2-atom Sb nanocluster on the CH3-capped Si(111) surface, one CH3 per top Si atom, before reaction with the surface | rev-vdW-DF2 (remark: the same calculation in r2SCAN+rVV10 missed its lab check) | energy of the heaped or upright form less the flat-lying form 0.07 eV
amorphous InGaZnO4 of low density (4.75 g/cm³), O atom (neighbours Ga at 1.84 Å (which has 4 O), Ga at 1.90 Å (4 O), In at 2.11 Å (4 O); 2.3 Å from the defect) at an O vacancy (charge +2; the missing O was bonded to 1 In and 2 Ga; nearest metals In at 2.5 Å, Ga at 2.6 Å, Ga at 2.8 Å, Zn at 3.3 Å and Zn at 3.3 Å), 1 eV broadening, energy scale calibrated to ZnO's measured peak | r2SCAN with a full core hole (remark: such values missed their lab check; a learned potential made the glass) | X-ray absorption onset E_onset at the O K edge (0.25 Mb criterion) 531.99 eV | O K-edge XAS centroid (528–548 eV) 538.63 eV | O K-edge NEXAFS peak position (1st of 3) 534.0 eV | O K-edge NEXAFS peak energy (2nd peak out of 3) 535.5 eV | O K-edge absorption peak energy (3rd of 3 peaks) 538.8 eV
GaP, Hf replacing Ga, charge state +1, free-carrier scattering neglected | PBEsol (partly with r2SCAN force constants) + T-matrix and Boltzmann transport (remark: the same calculation in r2SCAN missed its lab check on dopants that give free carriers; the defect's scattering is probably a little low; from a small supercell, whose images affect the defect strongly) | lattice thermal conductivity at 300 K for a defect concentration of 1 × 10¹⁷ cm⁻³ 95.2 W/m-K | lattice thermal conductivity (LTC) with 1 × 10^18 defects/cm^3 at T = 300 K 84.8 W/m-K | lattice heat conductivity for 1 × 10¹⁹ defects per cubic centimeter at 300 K 57.5 W/m-K | κph (T = 300 K, N_def = 1 × 10²⁰ cm⁻³) 28.5 W/m-K | phonon heat conductivity for 1 × 10²¹ defects per cubic centimeter at 300 K 11.1 W/m-K
elementary step CH3CCHC* + * → CH2CCHC* + H* on Co(0001) | rev-vdW-DF2 (remark: this method missed its lab check) | barrier height from the adsorbed reactant to the transition state 0.43 eV